r2SCAN+rVV10 run on Pb2BiAuTe2S3 (Pmmn), 197Au nuclear gamma resonance (NGR) spectrum finished: QS(Au) = 3.20 mm/s, principal EFG component Vzz at the Au site = 29.5 ×10²¹ V/m², Au-site field-gradient asymmetry parameter = 0.37
r2SCAN+rVV10 run on Cs6I5 (C2/m) finished: mh at 5° to the (100) plane normal = 2.3 m₀, hole band mass in a direction inclined at 5° to [001] = 3.6 m₀, mh* along b = 4.4 m₀